Calculated properties

Q: What does MACE-MPA-0 (machine-learned potential) give for InBPAs in Pmn21?
A: The bulk modulus is 64 GPa.

Q: What does MACE-MPA-0 (machine-learned potential) give for orthorhombic PtRhCr2 in Cmmm (cell parameters taken from V2RhPt)?
A: The bulk modulus is 157 GPa.

Q: What does PBEsol give for rhombohedral YLaSbAs in R3m?
A: The bulk modulus is 68 GPa.

Task: estimate the PBEsol result for rhombohedral Y5O in R-3m.
Answer: bulk modulus 56 GPa

Q: What does PBEsol give for monoclinic In2AlCu3Ir6 in C2/m?
A: The bulk modulus is 226 GPa.

Task: estimate the EAM (force field) result for monoclinic Pt2Co5 in C2/m.
Answer: bulk modulus 200 GPa

Q: What does PET-OMat-S (machine-learned potential) give for monoclinic CrCu2K2Te4 in C2/m?
A: The bulk modulus is 28 GPa.

Q: What does r²SCAN give for tetragonal GaNi8 in I4/mmm?
A: The bulk modulus is 209 GPa.

Task: estimate the MACE-MPA-0+D3(BJ) (machine-learned potential) result for trigonal PbMg4SiO8 in P3m1.
Answer: bulk modulus 101 GPa

Task: estimate the r²SCAN result for Hf2Cu2GeSiAs2 in P-4m2.
Answer: bulk modulus 132 GPa

Q: What does r²SCAN give for ZrInAl2 in P4/mmm?
A: The bulk modulus is 100 GPa.

Task: estimate the PET-OMAD-S (machine-learned potential) result for tetragonal Cd2Sn6TeSe7 in I4/mmm.
Answer: bulk modulus 55 GPa

Task: estimate the PBEsol result for orthorhombic CaSrSiO4 in Cmcm.
Answer: bulk modulus 150 GPa

Q: What does PET-MAD-S 1.6+D3(BJ) (machine-learned potential) give for monoclinic C3BrN in P2_1/m?
A: The bulk modulus is 12 GPa.

Q: What does HISS give for LaPtPb2Si in I4mm?
A: The bulk modulus is 84 GPa.

Task: estimate the SevenNet-l3i5 (machine-learned potential) result for tetragonal RuLuBa2O6 in P4/mmm.
Answer: bulk modulus 125 GPa

Task: estimate the HSE06 result for tetragonal InW3 in P4/mmm.
Answer: bulk modulus 203 GPa

Task: estimate the CHGNet 0.3.0 (machine-learned potential) result for BaTiV2O8 in P-3m1.
Answer: bulk modulus 52 GPa

Q: What does PET-OMat-S (machine-learned potential) give for monoclinic Ga6InP4Sb3 in Cm?
A: The bulk modulus is 55 GPa.

Task: estimate the MACE-MPA-0 (machine-learned potential) result for rhombohedral PbInAlMgO6 in R3.
Answer: bulk modulus 155 GPa

Task: estimate the PBEsol result for hexagonal ZrSe in P-62m.
Answer: bulk modulus 108 GPa

Q: What does r²SCAN give for orthorhombic AlPd4La in Cmmm?
A: The bulk modulus is 132 GPa.

Task: estimate the r²SCAN result for rhombohedral TlInF6 in R-3.
Answer: bulk modulus 26 GPa

Q: What does PET-OMat-S (machine-learned potential) give for Rh7Co in Fm-3m (remark: not the ground state)?
A: The bulk modulus is 223 GPa.